VOF (R3̄, #148) | PBEsol | volume: 10.6 Å³ per atom